DFT results

Formula; System; Theory; Remark; Result
InAlP2 (P-4m2) with Se on 3.12% of the P sites (6.8×10²⁰ cm⁻³); ordered alloy, periodic array of neutral dopants, at the undoped r2SCAN lattice, no spin-orbit coupling; r²SCAN; not checked against measurements; rms electron–impurity matrix element times supercell volume at momentum transfer 1.11 Å⁻¹, 0.14 eV from the band edge 73 eV Å³
AlN:O (P6₃mc) with [O] = 6.7×10²⁰ cm⁻³ (1.39% of N sites); periodic array of neutral dopants, at the undoped r2SCAN lattice, no spin-orbit coupling; TASK on r2SCAN geometries; not checked against measurements; rms electron–impurity matrix element times supercell volume at momentum transfer 0.42 Å⁻¹, 0.50 eV from the band edge 260 eV Å³